First-principles data

Formula & Space group & Method & Result \\
\hline
In2Ir3Ti2 & R-3m & DFT-r2SCAN & mean Bader effective charge QB of Ti 1.57 e; mean Bader effective charge QB of Ir -1.41 e; mean Bader effective charge QB of In 0.54 e \\
Li3CoH6 & C2/m & DFT-r2SCAN & average Bader volume per Li atom 3.4 Å³; average Bader volume per Co atom 11.7 Å³; average Bader volume per H atom 8.1 Å³ \\